r²SCAN gives Mn3 Nb2 Zr2 (P6/mmm) a formation energy of -0.08 eV/atom.
HSE06 with spin-orbit coupling predicts that AlSnTe (R-3m) has an excess of the least direct gap over the band gap by HSE06 with spin-orbit coupling of 0.00 eV and a narrowing of HSE06's band gap by spin-orbit coupling of 0.23 eV.
r²SCAN gives Ni12Be5AlSi6 (P3) a bulk modulus of 200 GPa.
r²SCAN+rVV10 gives Pt1 S4 Sc2 (R-3m) a density of 4.86 g/cm³, an energy above competing phases of 296 meV/atom, a cohesive energy of 5.27 eV/atom and a states at Fermi level of 0.12 per eV per atom.
r²SCAN+U predicts that Y3NiO6 (P21/c) has a calculated least direct gap of 1.16 eV.
r²SCAN gives Hf3 N5 Ti1 (P21/m) a density of 9.86 g/cm³, an energy above competing phases of 20 meV/atom, a cohesive energy of 7.17 eV/atom and a states at Fermi level of 0.13 per eV per atom.
r²SCAN+rVV10 gives Ir2 O7 V1 (P21/c) a density of 8.09 g/cm³, an energy above competing phases of 29 meV/atom, a cohesive energy of 5.45 eV/atom and a states at Fermi level of 0.37 per eV per atom.
r²SCAN+rVV10 gives AgTaSb2S6 (Cc) a formation energy of -0.55 eV/atom.